DFT results

formula, symmetry, method, shear modulus [GPa], Young's modulus [GPa]
chalcopyrite ZnGeAs2, I-42d, r²SCAN, 44, 109
CeCu4Ga4Al4, I4/mmm, r²SCAN, 59, 150
Ge2TeS, Pm, r2SCAN+rVV10, 14, 35
ZrTi2Ni, Cmcm, r²SCAN, 32, 88